DFT results

Lu2Sn2O7 (lutetium stannate) (space group Fd-3m, no. 227) (gap: G0W0, wavelength: 589, thickness: 500) was studied in r²SCAN, where its theoretical Kane parameter Ep for the transition across the lowest direct bandgap equals 0.00 eV.

Within r2SCAN+U, CaVO2 (calcium vanadium oxide) (space group R-3m, no. 166) (gap: HSE06, wavelength: 589, thickness: 500) is found to have a theoretical Kane parameter Ep for the transition across the lowest direct bandgap of 0.08 eV.